Computed values

We ran r²SCAN on a neutral vacant nitrogen site in rhombohedral Al₂NP (space group R3m, #160) (pure-element reservoirs, 28-atom supercell) (remark: doubtful: it includes the strain energy of another functional's geometry) and found that its energy of formation is 4.12 eV.
We ran WC on a neutral vacant ruthenium site in tetragonal Nb-Ru-Al compound NbRu₂Al (space group P4/mmm, #123) (pure-element reservoirs, 32-atom supercell) (remark: doubtful: it includes the strain energy of another functional's geometry) and found that its energy of formation is 2.47 eV.
When the neutral lithium interstitial in tetragonal Cu₄NH (space group P4̄2m, #111) (+1.2% biaxial (001) strain, 24-atom supercell, elemental reference states) is calculated with vdW-DF2 (remark: doubtful: it relaxed to a cell whose proportions differ from the given one's by over 8%), the energy of formation is -0.75 eV.
When a neutral Mo-on-Ti antisite in HfTiMo2Si4 (space group C2/m) (32-atom cell, from the pure elements) is calculated with r²SCAN, the energy of formation is 0.98 eV.
When a neutral P-on-In antisite in In4P3N (space group P-43m) (32-atom cell, from the pure elements) is calculated with PBE, the energy of formation is 1.15 eV.
We ran TPSS on a neutral vacant tungsten site in trigonal ZrWS₃Se (space group P3m1, #156) (pure-element reservoirs, 24-atom supercell) (remark: doubtful: it includes the strain energy of another functional's geometry) and found that its energy of formation is 5.45 eV.
We ran PBE on a neutral vacant gallium site in tetragonal indium gallium aluminum nitride InGaAl₂N₄ (space group P4̄2m, #111) (pure-element reservoirs, 32-atom supercell) and found that its energy of formation is 6.64 eV.
When a neutral vacant potassium site (8-fold site) in orthorhombic K₂PO₃F (space group Pnma, #62) (pure-element reservoirs, 28-atom supercell) is calculated with SevenNet-0 (machine-learned potential), the energy of formation is 3.98 eV.
We ran PBE on a neutral vacant silicon site in trigonal TiSiC₂ (space group P3m1, #156) (pure-element reservoirs, 36-atom supercell) and found that its energy of formation is 6.99 eV.
We ran MACE-MPA-0 (machine-learned potential) on neutral carbon on the silicon site (site 1 of 3) in orthorhombic SiC (space group Imm2, #44) (Si-rich case, periodic cell with 30 atoms) and found that its energy of formation is 1.44 eV.
We ran MACE-MPA-0 (machine-learned potential) on a neutral O vacancy (site 2 of 4) in HfZrO4 (space group Pc) (24-atom cell, from the pure elements) and found that its energy of formation is 6.31 eV.
We ran LDA on a neutral vacant sulfur site (next to 1 Bi and 1 Sb) in monoclinic BiSbS₃ (space group C2, #5) (pure-element reservoirs, 30-atom supercell) (remark: doubtful: it includes the strain energy of another functional's geometry) and found that its energy of formation is 0.90 eV.
We ran PBEsol on a neutral vacant carbon site in Nb₂CAs MAX phase (pure-element reservoirs, 32-atom supercell) and found that its energy of formation is 1.87 eV.
When a neutral Pt vacancy (next to 1 S, 3 Se and 2 Te) in Pt3TeSSe4 (space group Cm) (27-atom cell, from the pure elements) is calculated with rev-vdW-DF2 (remark: doubtful: the cell, or its vacuum, may be too small for this result), the energy of formation is 1.74 eV.
We ran PBE on a neutral vacant oxygen site (site 1 of 2) in rhombohedral Mg₂GeSiO₆ (space group R3, #146) (pure-element reservoirs, 40-atom supercell) (remark: doubtful: it includes the strain energy of another functional's geometry) and found that its energy of formation is 4.76 eV.
We ran SevenNet-0 (machine-learned potential) on a neutral O vacancy (next to 1 Nb and 1 Zr) in Ba2ZrNbO6 (space group P4/mmm) (30-atom cell, from the pure elements) and found that its energy of formation is 6.29 eV.
We ran PET-OMat-S (machine-learned potential) on a neutral H interstitial in Ga3AlN4 (space group Cm) (32-atom cell, from the pure elements) and found that its energy of formation is 1.79 eV.
We ran PET-MAD-S 1.6 (machine-learned potential) on a neutral Si vacancy in WSiC2 (space group R3m) (28-atom cell, from the pure elements) and found that its energy of formation is 4.13 eV.
When a neutral vacant tellurium site in rhombohedral platinum telluride PtTe (space group R3̄m, #166) (Pt-rich case, periodic cell with 28 atoms) is calculated with PET-OMAD-S (machine-learned potential) (remark: doubtful: it includes the strain energy of another functional's geometry), the energy of formation is 1.96 eV.
When neutral tin on the silicon site in tetragonal Sn₂SiGeC₄ (space group P4̄m2, #115) (pure-element reservoirs, 32-atom supercell) is calculated with MACE-MPA-0 (machine-learned potential), the energy of formation is 1.93 eV.
When a neutral vacant sulfur site (site 1 of 2) in monoclinic Hf₂S₂SeTe (space group Pm, #6) (pure-element reservoirs, 24-atom supercell) is calculated with PET-MAD-S 1.6 (machine-learned potential) (remark: doubtful: it includes the strain energy of another functional's geometry), the energy of formation is 4.07 eV.
When a neutral vacant selenium site in a sheet of ordered GaSe₀.₅S₀.₅ (pure-element reservoirs, 32-atom supercell) is calculated with MACE-MPA-0 (machine-learned potential), the energy of formation is 2.43 eV.
We ran PET-OMat-S (machine-learned potential) on a neutral vacant tungsten site (site 2 of 2) in monoclinic ordered W₀.₇₅Mo₀.₂₅Si₂ (space group P2/m, #10) (pure-element reservoirs, 24-atom supercell) and found that its energy of formation is 3.51 eV.
When a neutral Rh-on-Li antisite in Li2RhPtGa4 (space group R-3m) (32-atom cell, from the pure elements) is calculated with r²SCAN+rVV10, the energy of formation is -0.23 eV.
We ran PBEsol on a neutral vacant selenium site (next to 1 Cd and 3 Zn) in rhombohedral ordered Cd₀.₅Zn₀.₅Se (space group R3m, #160) (biaxially strained by +2% in the (0001) plane ({111} in cubic notation), cell of 28 atoms, elemental reference states) and found that its energy of formation is 3.07 eV.
We ran PBE on a neutral oxygen self-interstitial in rhombohedral lanthanum gallium scandium oxide LaGaSc₂O₆ (space group R3, #146) (pure-element reservoirs, 40-atom supercell) and found that its energy of formation is 1.16 eV.
When a neutral vacant scandium site (site 1 of 3) in trigonal scandium aluminum nitride Sc₂AlN₃ (space group P3̄m1, #164) (pure-element reservoirs, 48-atom supercell) is calculated with PBE, the energy of formation is 9.00 eV.
When the neutral copper interstitial in trigonal ordered GaTe₀.₅Se₀.₅ (space group P3m1, #156) (pure-element reservoirs, 48-atom supercell) is calculated with optB88-vdW (remark: doubtful: it includes the strain energy of another functional's geometry), the energy of formation is 1.85 eV.
We ran PET-OMat-S (machine-learned potential) on a neutral Zn vacancy in spinel ZnGa2O4 (space group Fd-3m) (28-atom cell, from the pure elements) and found that its energy of formation is 6.11 eV.
We ran LDA on a neutral vacant germanium site in rutile GeO₂ (space group P4₂/mnm, #136) (Ge-rich case, periodic cell with 24 atoms) (remark: doubtful: it includes the strain energy of another functional's geometry) and found that its energy of formation is 12.43 eV.
We ran WC on a neutral vacant palladium site in monoclinic platinum palladium silicide Pt₃PdSi₄ (space group Pm, #6) (pure-element reservoirs, 32-atom supercell) (remark: doubtful: it includes the strain energy of another functional's geometry) and found that its energy of formation is 1.72 eV.
We ran r²SCAN on a neutral vacant fluorine site in trigonal rubidium iridium fluoride Rb₂IrF₆ (space group P3̄m1, #164) (pure-element reservoirs, 27-atom supercell) (remark: doubtful: it includes the strain energy of another functional's geometry) and found that its energy of formation is 4.26 eV.